scalar-relativistic MP2 predicts that the isolated neutral Be–Ag diatomic system (lowest electronic state found, relative to the separated-atom limit) (remark: not checked against measurements) has an interatomic potential at 1.5 Å of 2.361 eV, an interatomic potential at 1.6 Å of 0.922 eV, an interatomic potential at 1.8 Å of -0.638 eV and an interatomic potential at 2 Å of -1.185 eV.
scalar-relativistic Hartree-Fock predicts that the isolated neutral Ag–W diatomic system (lowest electronic state found, relative to the separated-atom limit) (remark: not checked against measurements; lacks spin-orbit coupling, which matters here) has an interatomic potential at 1.1 Å of 159.4 eV, an interatomic potential at 1.2 Å of 102.9 eV, an interatomic potential at 1.3 Å of 67.64 eV, an interatomic potential at 1.4 Å of 45.25 eV, an interatomic potential at 1.5 Å of 30.71 eV and an interatomic potential at 1.6 Å of 20.90 eV.
scalar-relativistic PBE0 predicts that a pair of neutral B atoms in vacuum (lowest electronic state found, relative to the separated-atom limit) (remark: not checked against measurements) has an interatomic potential at 0.05 Å of 5358.1 eV, an interatomic potential at 0.07 Å of 3455.5 eV, an interatomic potential at 0.1 Å of 2107.8 eV, an interatomic potential at 0.125 Å of 1516.3 eV, an interatomic potential at 0.15 Å of 1138.9 eV and an interatomic potential at 0.2 Å of 691.1 eV.
scalar-relativistic LDA gives the isolated neutral Sn–Pt diatomic system (lowest electronic state found, relative to the separated-atom limit) (remark: not checked against measurements) an interatomic potential at 0.9 Å of 487.0 eV and an interatomic potential at 1 Å of 307.2 eV.
scalar-relativistic r2SCAN predicts that the isolated neutral Kr–Re diatomic system (lowest electronic state found, relative to the separated-atom limit) (remark: not checked against measurements) has an interatomic potential at 0.8 Å of 567.1 eV, an interatomic potential at 0.9 Å of 353.3 eV and an interatomic potential at 1 Å of 224.1 eV.
scalar-relativistic Hartree-Fock gives the isolated neutral Al–Zr diatomic system (lowest electronic state found, relative to the separated-atom limit) (remark: not checked against measurements) an interatomic potential at 0.5 Å of 1058.6 eV, an interatomic potential at 0.6 Å of 591.3 eV, an interatomic potential at 0.7 Å of 357.8 eV, an interatomic potential at 0.8 Å of 233.9 eV, an interatomic potential at 0.9 Å of 159.7 eV and an interatomic potential at 1 Å of 109.1 eV.
scalar-relativistic ωB97M-V gives the isolated neutral Kr–Ta diatomic system (lowest electronic state found, relative to the separated-atom limit) (remark: not checked against measurements; lacks spin-orbit coupling, which matters here) an interatomic potential at 1.1 Å of 144.2 eV, an interatomic potential at 1.2 Å of 96.09 eV, an interatomic potential at 1.3 Å of 64.66 eV, an interatomic potential at 1.4 Å of 43.82 eV, an interatomic potential at 1.5 Å of 29.85 eV and an interatomic potential at 1.6 Å of 20.41 eV.
scalar-relativistic r2SCAN predicts that the isolated neutral Cr–Sr diatomic system (lowest electronic state found, relative to the separated-atom limit) (remark: not checked against measurements) has an interatomic potential at 0.6 Å of 870.8 eV, an interatomic potential at 0.7 Å of 518.4 eV, an interatomic potential at 0.8 Å of 309.9 eV, an interatomic potential at 0.9 Å of 188.0 eV, an interatomic potential at 1 Å of 119.1 eV and an interatomic potential at 1.1 Å of 75.93 eV.
scalar-relativistic CCSD(T) predicts that an isolated pair of neutral Ag and Te atoms (lowest electronic state found, relative to the separate atoms) (remark: not checked against measurements) has an interatomic potential at 1.5 Å of 29.09 eV, an interatomic potential at 1.6 Å of 18.08 eV, an interatomic potential at 1.8 Å of 6.158 eV, an interatomic potential at 2 Å of 1.016 eV, an interatomic potential at 2.2 Å of -1.109 eV and an interatomic potential at 2.4 Å of -1.852 eV.
scalar-relativistic Hartree-Fock predicts that the isolated neutral Be–Zr diatomic system (lowest electronic state found, relative to the separated-atom limit) (remark: not checked against measurements) has an interatomic potential at 1.4 Å of 8.135 eV, an interatomic potential at 1.5 Å of 6.189 eV, an interatomic potential at 1.6 Å of 4.399 eV, an interatomic potential at 1.8 Å of 2.043 eV, an interatomic potential at 2 Å of 0.737 eV and an interatomic potential at 2.2 Å of 0.088 eV.
scalar-relativistic PBE0 gives the isolated neutral Si–Se diatomic system (lowest electronic state found, relative to the separated-atom limit) (remark: not checked against measurements) an interatomic potential at 1.1 Å of 53.53 eV, an interatomic potential at 1.2 Å of 34.15 eV, an interatomic potential at 1.3 Å of 20.44 eV, an interatomic potential at 1.4 Å of 10.88 eV, an interatomic potential at 1.5 Å of 4.392 eV and an interatomic potential at 1.6 Å of 0.116 eV.
scalar-relativistic LDA gives the isolated neutral V–Ge diatomic system (lowest electronic state found, relative to the separated-atom limit) (remark: not checked against measurements) an interatomic potential at 0.6 Å of 662.7 eV, an interatomic potential at 0.7 Å of 392.5 eV, an interatomic potential at 0.8 Å of 245.4 eV, an interatomic potential at 0.9 Å of 154.8 eV, an interatomic potential at 1 Å of 96.95 eV and an interatomic potential at 1.1 Å of 60.20 eV.
scalar-relativistic PBE0 predicts that the isolated neutral V–Pb diatomic system (lowest electronic state found, relative to the separated-atom limit) (remark: not checked against measurements; lacks spin-orbit coupling, which matters here) has an interatomic potential at 1.6 Å of 16.50 eV, an interatomic potential at 1.8 Å of 6.645 eV, an interatomic potential at 2 Å of 1.998 eV, an interatomic potential at 2.2 Å of 0.009 eV and an interatomic potential at 2.4 Å of -1.085 eV.
scalar-relativistic LDA predicts that the isolated neutral Co–Sr diatomic system (lowest electronic state found, relative to the separated-atom limit) (remark: not checked against measurements) has an interatomic potential at 1.2 Å of 34.30 eV, an interatomic potential at 1.3 Å of 19.32 eV, an interatomic potential at 1.4 Å of 10.09 eV, an interatomic potential at 1.5 Å of 4.538 eV, an interatomic potential at 1.6 Å of 1.341 eV and an interatomic potential at 1.8 Å of -1.215 eV.
scalar-relativistic LDA gives the isolated neutral W–Os diatomic system (lowest electronic state found, relative to the separated-atom limit) (remark: not checked against measurements) an interatomic potential at 1 Å of 271.2 eV.
scalar-relativistic MP2 predicts that the isolated neutral Ni–Zr diatomic system (lowest electronic state found, relative to the separated-atom limit) (remark: not checked against measurements; less sure, as one determinant describes the pair poorly) has an interatomic potential at 0.9 Å of 172.4 eV, an interatomic potential at 1 Å of 101.7 eV and an interatomic potential at 1.1 Å of 59.81 eV.